| Compound | Symmetry | System | Functional | Remark | Formation energy [eV] |
|---|---|---|---|---|---|
| SiBiTe$_{3}$ | - | neutral silicon-on-bismuth antisite defect in a sheet, 30-atom cell, from the pure elements | r2SCAN+D4 | - | 1.5 |
| tetragonal MgPd$_{14}$In | P4/mmm, no. 123 | neutral missing palladium atom (site 3 of 5), 32-atom cell, from the pure elements | r2SCAN+SOC | doubtful: it includes the strain energy of another functional's geometry | 1.5 |
| TaPd9Sb2 | P4/mmm | neutral Ta-on-Sb antisite, 24-atom cell, from the pure elements | GGA-PBEsol | - | 0.1 |
| trigonal AuAg | P-3m1, no. 164 | neutral gold-on-silver antisite defect, 36-atom cell, Au-rich | r²SCAN | - | -0.1 |
| rhombohedral Ga$_{3}$Al$_{4}$P$_{2}$As$_{5}$ | R3m, no. 160 | neutral interstitial gallium, 56-atom cell, from the pure elements | HSE | doubtful: it includes the strain energy of another functional's geometry | 3.6 |
| tetragonal Al$_{8}$NP$_{7}$ | P-4m2, no. 115 | neutral oxygen interstitial, 64-atom cell, from the pure elements | SevenNet-0 (machine-learned potential) | - | -1.6 |
| tetragonal La$_{2}$Pt$_{4}$Al$_{3}$Si | P-4m2, no. 115 | neutral interstitial platinum, 30-atom cell, from the pure elements | SCAN+rVV10 | doubtful: it includes the strain energy of another functional's geometry | 0.3 |
| IrPt2Ni3Al6 | P4mm | neutral Ni vacancy (next to 8 Al, 1 Ir and 5 Ni), 48-atom cell, from the pure elements | GGA-PBEsol | - | 1.1 |
| tetragonal Ca$_{2}$Cu$_{3}$ZnGe$_{4}$ | P-4m2, no. 115 | neutral calcium-on-copper antisite defect (4-fold site), 30-atom cell, from the pure elements | BEEF-vdW | doubtful: it includes the strain energy of another functional's geometry | 1.2 |
| SrLaAuIn | F-43m | neutral La-on-In antisite, 32-atom cell, from the pure elements | optB88-vdW | doubtful: it includes the strain energy of another functional's geometry | 2.3 |
| hexagonal V$_{4}$AuC$_{2}$S | P-6m2, no. 187 | neutral sulfur-on-gold antisite defect, 32-atom cell, from the pure elements | vdW-DF-cx | doubtful: it includes the strain energy of another functional's geometry | -0.8 |
| orthorhombic TaW$_{5}$Mo$_{2}$ | Pbam, no. 55 | neutral missing tungsten atom (site 3 of 3), 32-atom cell, from the pure elements | GGA-PBEsol | doubtful | 3.7 |